Relaxed structures from a DFT study of interstitial H in amorphous In-Hf-Zn oxide (In:Hf:Zn = 3:1:2)

They can include metastable forms and reference structures, such as a clean host or a free molecule. Learned potentials proposed many of the starting structures, and made any amorphous part.

A periodic cell (HHf10In30O85Zn20, charge -1), relaxed in HSE06:
146
Lattice="12.2114 0 0 0 12.2114 0 0 0 12.2114" pbc="T T T"
Zn 1.995 4.684 0.045
O 1.304 8.717 0.042
O 6.487 8.684 0.008
O 0.533 11.65 0.091
O 3.795 10.601 0.226
O 3.935 1.465 0.365
O 8.903 5.017 0.378
O 7.274 2.579 0.591
Zn 5.046 12.075 0.576
Zn 7.601 10.231 0.731
In 9.335 7.735 0.798
In 1.776 1.224 0.853
O 9.488 9.832 0.949
Zn 10.605 1.812 0.954
In 6.166 6.682 1.032
O 4.276 7.584 1.035
Zn 8.014 0.806 1.09
O 11.72 4.985 1.069
In 0.195 7.176 1.129
Zn 5.008 9.371 1.104
O 1.972 6.272 1.19
Hf 5.4 2.685 1.288
In 1.843 10.32 1.253
O 2.168 3.286 1.437
O 6.276 4.7 1.703
O 6.021 0.798 2.007
O 0.018 1.63 1.975
O 7.831 7.321 2.149
Zn 0.3 3.646 2.175
In 8.469 4.175 2.299
O 10.948 7.928 2.306
O 9.391 2.313 2.417
O 2.123 11.989 2.444
O 6.347 9.809 2.486
O 8.468 11.722 2.562
In 3.16 7.033 2.728
O 1.974 8.852 2.822
Zn 9.773 10.187 2.887
O 4.872 2.823 3.266
O 3.695 5.164 3.284
In 2.839 3.366 3.602
O 5.454 7.172 3.552
In 6.696 11.577 3.615
Zn 5.581 4.979 3.724
O 9.683 5.344 3.66
H 0.65 5.769 3.746
In 0.441 0.482 3.782
Zn 9.584 0.882 3.813
Hf 7.104 8.323 3.837
O 10.951 11.402 3.812
O 7.273 3.965 4.176
In 10.703 7.259 4.232
O 9.124 8.789 4.285
O 2.162 1.593 4.453
In 11.474 3.735 4.484
O 0.196 5.907 4.582
Zn 3.3 12.091 4.558
In 6.232 2.129 4.717
O 5.238 0.2 4.803
O 7.901 0.829 4.914
O 2.594 7.145 4.876
Hf 1.903 9.178 4.858
O 3.694 10.083 4.897
O 11.12 1.556 5.031
O 12.02 8.698 5.217
O 6.906 9.868 5.224
O 1.244 11.136 5.158
Zn 4.465 6.956 5.267
In 8.534 5.176 5.387
O 7.442 7.162 5.593
Zn 11.345 10.615 5.554
O 3.082 3.916 5.811
O 5.434 5.425 5.965
O 10.151 3.911 6.134
In 1.676 5.474 6.148
O 9.946 6.895 6.219
O 0.501 3.507 6.319
In 5.172 10.306 6.343
In 2.156 2.18 6.598
Hf 8.761 8.578 6.585
O 3.296 0.37 6.736
O 5.97 2.546 6.717
O 5.05 8.083 6.739
O 9.385 10.644 6.671
In 8.156 0.088 6.845
O 1.98 8.771 6.942
Hf 11.224 2.118 7.106
Zn 4.556 4.054 7.171
In 12.158 8.243 7.34
O 0.658 0.978 7.379
O 8.09 5.094 7.434
O 12.047 10.455 7.432
O 0.169 6.089 7.519
Hf 6.393 6.425 7.459
In 1.778 11.26 7.453
O 9.179 1.717 7.639
O 6.32 11.644 7.586
In 4.917 1.054 7.844
In 10.463 5.181 7.796
O 2.832 6.207 7.857
O 3.821 10.199 7.999
O 10.185 8.665 8.1
In 7.443 3.195 8.217
O 7.59 8.014 8.164
Hf 3.579 8.117 8.165
O 3.556 2.648 8.443
O 5.818 4.692 8.627
O 11.293 3.337 8.682
In 10.447 10.861 8.703
O 5.284 7.178 9.099
O 6.561 1.558 9.243
O 11.221 0.555 9.403
In 1.365 6.015 9.389
O 8.621 11.752 9.361
O 0.391 7.863 9.45
O 1.757 11.007 9.629
O 10.244 5.804 9.727
O 5.963 9.946 9.891
Hf 6.714 11.839 9.881
O 4.552 0.216 9.951
O 8.512 3.351 10.028
In 10.466 7.888 10.025
O 3.153 8.523 10.119
In 9.586 1.556 10.177
Zn 0.238 2.896 10.158
Zn 4.803 5.362 10.198
In 3.776 10.517 10.175
Hf 6.768 8.13 10.253
Zn 0.623 0.138 10.415
In 3.795 2.157 10.509
Zn 0.85 9.451 10.485
O 11.08 9.954 10.505
O 0.549 4.75 10.79
O 3.002 5.712 10.815
O 1.684 1.822 10.913
O 8.63 8.098 10.941
O 6.445 6.13 11.218
In 7.261 4.17 11.433
O 10.883 2.839 11.489
O 5.065 3.583 11.467
Hf 10.697 4.878 11.545
Zn 2.921 7.474 11.797
O 10.946 7.024 11.894
O 6.828 11.74 11.907
O 9.616 0.497 12.072
Zn 10.665 11.046 12.066

A periodic cell (HHf10In30O85Zn20, charge -1), relaxed in r2SCAN:
146
Lattice="12.2114 0 0 0 12.2114 0 0 0 12.2114" pbc="T T T"
O 1.264 8.764 0.001
O 6.498 8.721 0.051
O 0.504 11.731 0.092
O 3.777 10.638 0.22
O 3.905 1.494 0.403
O 7.16 2.5 0.444
O 8.898 5.065 0.396
Zn 5.031 12.105 0.611
In 9.275 7.746 0.749
Zn 7.601 10.297 0.771
In 1.753 1.276 0.891
O 9.488 9.848 0.879
Zn 10.629 1.802 0.999
O 4.233 7.629 1.032
Zn 8.017 0.864 1.123
O 11.639 5.118 1.073
O 1.952 6.306 1.053
In 6.114 6.701 1.105
In 0.169 7.232 1.121
Zn 4.986 9.408 1.108
In 1.819 10.35 1.223
Hf 5.376 2.716 1.31
O 2.093 3.355 1.45
O 6.375 4.679 1.679
O 6.002 0.819 2.048
O 0.019 1.687 2.064
Zn 0.268 3.819 2.136
O 7.831 7.354 2.175
O 9.211 2.214 2.344
In 8.532 4.224 2.338
O 10.913 8.035 2.279
O 6.282 9.828 2.527
O 8.443 11.667 2.519
O 2.144 11.992 2.468
In 3.055 6.977 2.683
O 1.904 8.836 2.777
Zn 9.797 10.179 2.815
H 11.012 3.516 3.009
O 3.853 5.164 3.062
O 4.87 2.835 3.304
O 5.48 7.181 3.547
In 2.818 3.499 3.642
In 6.694 11.603 3.621
O 9.674 5.48 3.702
In 0.445 0.47 3.804
Zn 9.592 0.865 3.815
Zn 5.637 5.012 3.755
Hf 7.08 8.375 3.84
O 10.92 11.413 3.79
O 0.997 4.736 4.037
O 7.313 4.001 4.194
In 10.587 7.349 4.178
O 9.096 8.878 4.281
O 2.139 1.638 4.437
Zn 3.317 12.142 4.466
In 6.232 2.158 4.728
In 11.462 3.632 4.702
O 5.24 0.197 4.842
O 2.555 7.118 4.826
Hf 1.906 9.188 4.805
O 3.683 10.104 4.838
O 7.914 0.854 4.897
O 11.119 1.5 5.149
O 12.031 8.614 5.132
O 1.197 11.11 5.138
Zn 4.449 6.99 5.228
O 6.911 9.892 5.285
In 8.517 5.245 5.428
Zn 11.32 10.622 5.529
O 7.427 7.21 5.603
O 3.159 3.871 5.837
O 5.435 5.456 5.943
In 1.693 5.409 6.005
O 10.074 3.921 6.206
O 9.947 6.971 6.208
In 5.135 10.381 6.331
O 0.475 3.405 6.465
In 2.193 2.145 6.607
Hf 8.7 8.653 6.59
O 3.337 0.335 6.704
O 6.012 2.562 6.746
O 5.005 8.106 6.71
O 9.372 10.706 6.659
In 8.126 0.146 6.852
O 1.959 8.79 6.894
Zn 4.568 4.082 7.192
Hf 11.265 1.998 7.307
In 12.109 8.217 7.269
O 0.163 6.06 7.358
O 12.023 10.44 7.382
In 1.799 11.207 7.436
O 0.743 0.914 7.466
O 8.074 5.177 7.483
Hf 6.363 6.479 7.461
O 6.315 11.669 7.627
O 9.155 1.739 7.719
In 10.449 5.183 7.817
O 2.82 6.201 7.777
In 4.92 1.081 7.872
O 3.801 10.201 7.999
Hf 3.541 8.111 8.139
O 10.144 8.71 8.086
O 7.534 8.085 8.161
In 7.455 3.248 8.259
O 3.553 2.664 8.451
O 5.801 4.726 8.636
In 10.425 10.881 8.673
O 11.279 3.353 8.759
O 5.245 7.213 9.096
O 11.195 0.643 9.304
O 6.578 1.605 9.308
In 1.351 5.974 9.305
O 0.372 7.839 9.367
O 8.617 11.751 9.418
O 1.731 11.024 9.626
O 10.246 5.853 9.716
O 5.919 9.982 9.927
Hf 6.707 11.872 9.924
O 4.534 0.251 9.958
In 10.457 7.942 10.005
O 8.548 3.455 10.07
O 3.091 8.539 10.096
In 9.537 1.588 10.217
Zn 0.233 2.922 10.229
Zn 4.788 5.379 10.205
In 3.759 10.538 10.181
Hf 6.72 8.164 10.283
Zn 0.597 0.167 10.381
Zn 0.872 9.421 10.412
In 3.78 2.192 10.531
O 11.115 10.002 10.47
O 2.98 5.721 10.746
O 0.528 4.79 10.794
O 1.664 1.838 10.93
O 8.598 8.122 10.893
O 6.395 6.184 11.253
O 4.971 3.668 11.511
In 7.223 4.22 11.48
Hf 10.67 4.915 11.525
O 10.886 2.866 11.556
Zn 2.894 7.486 11.766
O 10.921 7.08 11.863
O 6.804 11.766 11.939
Zn 10.678 11.061 12.047
O 9.638 0.511 12.084
Zn 2.045 4.683 12.199

A periodic cell (HHf10In30O85Zn20, charge -1), relaxed in HSE06:
146
Lattice="12.2114 0 0 0 12.2114 0 0 0 12.2114" pbc="T T T"
Zn 2.034 4.699 0.001
O 6.472 8.711 0.021
O 1.263 8.765 0.01
O 0.493 11.734 0.081
O 3.775 10.622 0.218
O 3.895 1.493 0.393
O 7.148 2.505 0.449
O 8.902 5.017 0.39
Zn 5.022 12.104 0.587
In 9.297 7.791 0.756
Zn 7.572 10.281 0.754
In 1.738 1.296 0.89
O 9.471 9.878 0.897
Zn 10.623 1.83 0.999
O 4.251 7.592 1.034
Zn 8.013 0.867 1.118
O 11.662 5.114 1.062
O 1.95 6.318 1.081
In 6.14 6.697 1.065
In 0.167 7.225 1.099
Zn 4.973 9.381 1.109
In 1.816 10.361 1.211
Hf 5.367 2.708 1.303
O 2.113 3.361 1.464
O 6.363 4.692 1.682
O 5.982 0.82 2.033
O 0.016 1.725 2.073
O 7.821 7.395 2.132
Zn 0.286 3.844 2.17
O 9.216 2.239 2.345
In 8.53 4.231 2.343
O 10.936 8.024 2.268
O 2.095 12.008 2.429
O 6.292 9.847 2.5
O 8.429 11.709 2.545
In 3.068 6.987 2.689
O 1.969 8.866 2.781
Zn 9.763 10.229 2.831
H 10.98 3.574 3.067
O 3.828 5.191 3.162
O 4.88 2.853 3.301
O 5.48 7.201 3.549
In 6.67 11.616 3.611
In 2.833 3.49 3.669
Zn 5.651 5.013 3.727
O 9.602 5.551 3.666
In 0.459 0.469 3.787
Zn 9.581 0.883 3.82
Hf 7.077 8.382 3.826
O 10.931 11.433 3.787
O 1.009 4.691 4.07
O 7.322 4.001 4.194
In 10.572 7.372 4.165
O 9.091 8.894 4.269
O 2.138 1.635 4.456
Zn 3.324 12.157 4.569
In 6.244 2.173 4.726
In 11.495 3.581 4.737
O 5.252 0.234 4.835
O 2.542 7.127 4.839
Hf 1.916 9.192 4.81
O 7.908 0.863 4.906
O 3.685 10.121 4.878
O 12.039 8.612 5.127
O 1.201 11.113 5.135
O 11.137 1.483 5.172
Zn 4.446 6.966 5.222
O 6.889 9.899 5.251
In 8.53 5.253 5.418
Zn 11.343 10.623 5.517
O 7.432 7.218 5.597
O 3.139 3.864 5.87
O 5.437 5.452 5.948
In 1.698 5.412 6.013
O 10.087 3.957 6.185
O 9.954 6.985 6.187
In 5.151 10.338 6.349
O 0.472 3.381 6.505
In 2.189 2.14 6.634
Hf 8.71 8.638 6.588
O 3.328 0.333 6.721
O 6.008 2.555 6.738
O 5.002 8.092 6.711
O 9.353 10.693 6.675
In 8.124 0.139 6.84
O 1.952 8.807 6.909
Zn 4.581 4.064 7.186
Hf 11.273 1.962 7.328
In 12.112 8.217 7.265
O 0.166 6.061 7.353
O 12.013 10.442 7.38
In 1.796 11.192 7.446
O 0.761 0.9 7.5
O 8.07 5.157 7.462
Hf 6.369 6.464 7.454
O 6.317 11.659 7.609
O 9.156 1.724 7.694
In 10.473 5.158 7.818
O 2.803 6.213 7.789
In 4.927 1.068 7.86
O 3.809 10.194 8.002
Hf 3.545 8.109 8.143
O 10.154 8.696 8.083
In 7.449 3.236 8.244
O 7.546 8.067 8.16
O 3.563 2.632 8.46
O 5.804 4.719 8.629
In 10.415 10.867 8.671
O 11.262 3.332 8.761
O 5.252 7.207 9.092
O 11.188 0.63 9.299
O 6.569 1.583 9.271
In 1.355 5.993 9.312
O 0.362 7.835 9.365
O 8.623 11.755 9.423
O 1.739 11.008 9.626
O 10.247 5.841 9.707
O 5.933 9.973 9.908
Hf 6.709 11.864 9.908
O 4.539 0.233 9.962
In 10.444 7.926 9.995
O 8.517 3.41 10.055
O 3.1 8.538 10.098
In 9.548 1.583 10.213
Zn 0.233 2.932 10.234
Zn 4.792 5.368 10.205
In 3.766 10.527 10.177
Hf 6.73 8.156 10.266
Zn 0.613 0.164 10.373
Zn 0.856 9.418 10.416
In 3.784 2.168 10.527
O 11.097 9.99 10.463
O 0.531 4.799 10.778
O 2.978 5.728 10.752
O 1.666 1.84 10.932
O 8.603 8.129 10.904
O 6.42 6.158 11.236
O 10.884 2.876 11.542
O 4.975 3.647 11.491
In 7.233 4.198 11.473
Hf 10.673 4.92 11.532
Zn 2.902 7.487 11.773
O 10.907 7.079 11.862
O 6.799 11.762 11.925
Zn 10.67 11.072 12.037
O 9.638 0.53 12.079

A periodic cell (HHf10In30O85Zn20, charge -1), relaxed in r2SCAN:
146
Lattice="12.2114 0 0 0 12.2114 0 0 0 12.2114" pbc="T T T"
Zn 1.987 4.643 0.014
O 1.275 8.717 0.045
O 0.463 11.675 0.137
O 3.747 10.61 0.237
O 3.927 1.478 0.404
O 8.899 5.095 0.372
Zn 4.999 12.059 0.585
Zn 7.545 10.142 0.67
O 7.406 2.619 0.789
In 9.313 7.671 0.784
In 1.77 1.225 0.884
Zn 10.669 1.663 0.854
O 9.419 9.814 0.929
Zn 7.947 0.691 0.998
O 11.678 4.976 1.091
O 1.951 6.256 1.098
In 6.068 6.709 1.079
O 4.185 7.637 1.102
In 0.17 7.169 1.192
Zn 4.95 9.403 1.167
Hf 5.432 2.668 1.334
In 1.775 10.316 1.273
O 2.124 3.294 1.444
O 6.249 4.708 1.693
O 6.027 0.755 1.985
O 12.19 1.633 2
O 7.812 7.295 2.136
Zn 0.288 3.663 2.187
In 8.391 4.276 2.279
O 10.902 7.996 2.313
O 9.573 2.439 2.491
O 6.385 9.818 2.459
O 2.128 11.985 2.473
O 8.546 11.803 2.582
In 3.015 6.983 2.739
O 1.832 8.828 2.829
Zn 9.844 10.079 2.845
H 10.385 2.767 2.923
O 3.729 5.147 3.201
O 4.86 2.791 3.277
O 5.524 7.145 3.531
In 2.826 3.387 3.612
O 9.677 5.364 3.637
In 6.737 11.573 3.622
In 0.43 0.477 3.817
Zn 5.572 5.015 3.783
Hf 7.152 8.327 3.832
O 11.002 11.296 3.778
Zn 9.601 0.691 3.908
O 7.261 3.97 4.172
In 10.825 7.231 4.253
O 9.151 8.756 4.295
O 2.153 1.607 4.458
In 11.575 4.005 4.511
O 0.256 5.925 4.54
Zn 3.293 12.105 4.524
In 6.223 2.127 4.747
O 5.234 0.186 4.797
O 3.694 10.09 4.846
O 2.675 7.204 4.856
Hf 1.887 9.199 4.859
O 7.899 0.826 4.955
O 11.064 1.425 5.063
Zn 4.537 7.064 5.233
O 12.024 8.731 5.249
O 6.911 9.888 5.203
O 1.264 11.163 5.199
In 8.543 5.193 5.384
O 7.441 7.173 5.599
Zn 11.326 10.621 5.585
O 3.063 3.961 5.796
O 5.421 5.461 5.947
O 10.154 3.914 6.115
In 1.669 5.585 6.065
O 9.954 6.891 6.242
O 0.476 3.494 6.334
In 5.154 10.355 6.318
In 2.162 2.215 6.615
Hf 8.778 8.575 6.583
O 9.411 10.646 6.639
O 3.308 0.401 6.728
O 5.937 2.588 6.734
O 5.071 8.137 6.745
In 8.166 0.084 6.902
O 1.984 8.726 6.924
Hf 11.227 2.129 7.039
Zn 4.507 4.122 7.176
O 0.659 1.003 7.414
O 8.085 5.109 7.439
In 12.157 8.225 7.356
Hf 6.395 6.444 7.452
O 12.067 10.447 7.455
In 1.78 11.294 7.473
O 0.174 6.06 7.551
O 6.294 11.658 7.596
O 9.167 1.75 7.688
In 10.455 5.17 7.808
O 2.862 6.203 7.827
In 4.903 1.088 7.868
O 3.777 10.224 7.992
O 10.18 8.673 8.116
In 7.421 3.225 8.237
O 7.591 8.021 8.165
Hf 3.577 8.123 8.152
O 3.537 2.694 8.469
O 5.802 4.704 8.625
O 11.223 3.286 8.713
In 10.455 10.843 8.716
O 5.276 7.174 9.085
O 6.569 1.565 9.268
O 8.594 11.721 9.299
In 1.388 5.99 9.373
O 11.219 0.506 9.451
O 0.396 7.851 9.463
O 10.221 5.797 9.741
O 1.74 11.007 9.669
O 5.934 9.943 9.877
Hf 6.7 11.83 9.866
O 4.539 0.224 9.966
In 10.458 7.877 10.039
In 9.596 1.61 10.086
Zn 0.24 2.871 10.127
O 8.493 3.398 10.064
O 3.147 8.497 10.12
Zn 4.804 5.373 10.184
In 3.758 10.509 10.19
Hf 6.735 8.121 10.255
Zn 0.605 0.127 10.459
In 3.787 2.171 10.539
Zn 0.841 9.437 10.491
O 11.069 9.93 10.531
O 0.542 4.725 10.784
O 3.018 5.668 10.81
O 1.671 1.821 10.935
O 8.597 8.098 10.946
O 6.391 6.146 11.245
O 10.88 2.817 11.493
O 5.135 3.531 11.514
In 7.247 4.189 11.492
Hf 10.7 4.859 11.539
Zn 2.888 7.465 11.802
O 10.961 7.01 11.898
O 6.804 11.716 11.9
O 9.561 0.482 12.026
Zn 10.609 11.018 12.06
O 6.381 8.676 12.209

A periodic cell (HHf10In30O85Zn20, charge -1), relaxed in HSE06:
146
Lattice="12.2114 0 0 0 12.2114 0 0 0 12.2114" pbc="T T T"
Zn 1.958 4.66 0.033
O 1.278 8.72 0.057
O 0.473 11.663 0.133
O 3.751 10.597 0.238
O 3.919 1.482 0.398
O 8.908 5.051 0.371
Zn 4.993 12.062 0.557
Zn 7.533 10.132 0.666
Zn 10.651 1.692 0.848
O 7.397 2.62 0.791
In 9.331 7.71 0.794
In 1.765 1.236 0.886
O 9.42 9.832 0.943
Zn 7.935 0.688 0.989
O 11.712 4.977 1.06
O 1.949 6.273 1.121
In 6.091 6.703 1.055
O 4.206 7.604 1.109
In 0.168 7.166 1.171
Zn 4.946 9.378 1.162
Hf 5.432 2.664 1.327
In 1.783 10.323 1.272
O 2.128 3.294 1.47
O 6.255 4.717 1.696
O 6.01 0.755 1.969
O 12.183 1.63 1.984
O 7.813 7.315 2.11
Zn 0.277 3.656 2.188
In 8.394 4.284 2.286
O 10.92 7.968 2.313
O 6.384 9.823 2.447
O 9.571 2.454 2.494
O 2.099 11.998 2.457
O 8.519 11.815 2.594
In 3.022 6.989 2.745
O 1.886 8.857 2.835
H 10.375 2.77 2.937
Zn 9.809 10.12 2.862
O 4.878 2.811 3.276
O 3.708 5.16 3.25
O 5.536 7.146 3.539
In 2.849 3.382 3.623
O 9.656 5.386 3.637
In 6.71 11.576 3.614
In 0.429 0.486 3.805
Zn 5.58 5.015 3.762
Hf 7.153 8.327 3.826
O 10.999 11.313 3.78
Zn 9.589 0.701 3.921
O 7.274 3.967 4.173
In 10.829 7.232 4.256
O 9.15 8.758 4.295
O 2.143 1.623 4.462
In 11.601 4.017 4.525
O 0.252 5.935 4.574
Zn 3.293 12.123 4.577
In 6.239 2.134 4.746
O 5.234 0.222 4.776
O 2.676 7.219 4.859
Hf 1.893 9.21 4.867
O 3.69 10.113 4.881
O 7.891 0.818 4.969
O 11.071 1.422 5.062
Zn 4.538 7.049 5.233
O 6.881 9.893 5.17
O 1.255 11.171 5.199
O 12.029 8.73 5.258
In 8.552 5.19 5.384
O 7.448 7.177 5.6
Zn 11.335 10.622 5.582
O 3.041 3.962 5.816
O 5.423 5.456 5.948
O 10.165 3.924 6.111
In 1.673 5.601 6.075
O 9.957 6.879 6.238
O 0.472 3.497 6.349
In 5.162 10.323 6.331
In 2.146 2.218 6.623
Hf 8.793 8.555 6.585
O 9.401 10.632 6.65
O 3.288 0.41 6.739
O 5.93 2.58 6.726
O 5.073 8.128 6.749
In 8.165 0.071 6.905
O 1.984 8.738 6.934
Hf 11.216 2.135 7.023
Zn 4.515 4.105 7.165
O 0.651 1.012 7.422
O 8.078 5.086 7.422
Hf 6.4 6.432 7.447
In 12.17 8.233 7.366
O 12.062 10.452 7.461
In 1.767 11.302 7.479
O 0.18 6.071 7.56
O 6.287 11.65 7.577
O 9.166 1.734 7.672
In 10.477 5.165 7.804
O 2.85 6.22 7.836
In 4.901 1.078 7.854
O 3.782 10.222 7.994
O 10.195 8.661 8.114
In 7.407 3.215 8.23
O 7.604 8 8.168
Hf 3.582 8.128 8.158
O 3.542 2.666 8.479
O 5.798 4.699 8.616
O 11.207 3.274 8.71
In 10.453 10.838 8.719
O 5.284 7.17 9.084
O 6.555 1.544 9.231
O 8.592 11.715 9.283
In 1.392 6.007 9.379
O 11.214 0.482 9.48
O 0.392 7.85 9.47
O 10.22 5.795 9.729
O 1.747 11 9.663
O 5.946 9.933 9.866
Hf 6.699 11.82 9.851
O 4.543 0.209 9.973
In 10.449 7.87 10.034
In 9.612 1.615 10.075
Zn 0.24 2.876 10.125
O 8.46 3.357 10.054
O 3.159 8.5 10.123
Zn 4.809 5.371 10.187
Hf 6.746 8.113 10.246
In 3.76 10.503 10.184
Zn 0.623 0.125 10.464
In 3.793 2.152 10.536
Zn 0.83 9.438 10.501
O 11.056 9.92 10.526
O 0.544 4.73 10.762
O 3.014 5.675 10.816
O 1.677 1.824 10.942
O 8.603 8.101 10.957
O 6.412 6.124 11.238
O 10.875 2.83 11.477
O 5.144 3.513 11.504
In 7.257 4.169 11.493
Hf 10.704 4.869 11.535
Zn 2.898 7.466 11.811
O 10.945 7.014 11.899
O 6.804 11.71 11.886
O 9.557 0.496 12.021
Zn 10.608 11.03 12.048
O 6.375 8.664 12.193
